HSE06 hybrid DFT gives interstitial Ni in trigonal Te [P3121] a distance from the Ni atom to its nearest neighbour, Te (charge +1) of 2.61 Å and a distance from the Ni atom to its nearest neighbour, Te (charge 0) of 2.52 Å.